compound, case, method, remark, molecular adsorption energy (negative if bound) [eV]
"model native oxide of Mo: a-MoO3, 4.1 OH nm⁻²", "bis(ethylcyclopentadienyl)ruthenium adsorbed on a full inhibitor layer of bis(dimethylamino)dimethylsilane (bound by SiMe2(NMe2)2 + H* → SiC4H12N* + C2H7N; 2.0 per nm²), less one molecule per cell,, 1.46 nm² cell", r²SCAN+rVV10, "not checked against measurements; one patch of a glass that a learned potential made; the adsorbed precursor is ionized, so this holds only at about one per cell", -1.02
clean Ru(0001), "RuO4 adsorbed on a full inhibitor layer of octylphosphonic acid (bound by OctPO3H2 → PC8H18O3* + ½ H2; 5.7 per nm²), less one molecule per cell,, 1.57 nm² cell", optB88-vdW//r²SCAN+rVV10, "not checked against measurements; the adsorbed precursor is ionized, so this holds only at about one per cell; the reference layer relaxed to a lower form", -1.36